{"formula": "MgRh2Si", "sg": "Cmcm", "case": "(001) surface, 17.5 Å film", "xc": "r2SCAN+rVV10", "work function φ [eV]": 4.03}
{"formula": "BaMoF6", "case": "(11-20) film, about 11 Å thick (on the ordered crystal's own axes)", "xc": "r²SCAN", "net spin moment [μB per atom]": 0.25}
{"formula": "intermetallic Y6Cu2Zn3Ag", "sg": "I4mm", "xc": "r2SCAN+D3(BJ)", "remark": "doubtful: the k-mesh, or the interpolation on it, may be too coarse", "ΔE_mix vs. P4/mmm Y3CuZn2 and P4/mmm Y3CuAg2 [meV per atom]": 1.992}
{"formula": "V4AlSe8", "sg": "F-43m", "xc": "PET-OMat-S (machine-learned potential)", "G_Hill [GPa]": 33.07, "isotropic Young's modulus in the Voigt–Reuss–Hill (VRH) scheme [GPa]": 82.21, "elastic stiffness coefficient c11 [GPa]": 91.87, "elastic stiffness coefficient c12 [GPa]": 33.98, "elastic stiffness coefficient c44 [GPa]": 36.16, "Poisson's ratio νH in the Hill approximation": 0.243}